First-principles data

| crystal | symmetry | theory | remark | energy relative to the P42/mnm structure [meV/atom] |
|---|---|---|---|---|
| CO2 | Pa-3, #205 | TM | doubtful: it includes the strain energy of another functional's geometry | -10.05 |
| CSe2 | Pa-3 | HISS+SOC | doubtful: it includes the strain energy of another functional's geometry | -10.66 |
| HgTe | F-43m, #216 | DFT-PBEsol | - | -43.74 |
| TaS2 | Pa-3, #205 | LDA (VWN) | doubtful: it includes the strain energy of another functional's geometry | 263.5 |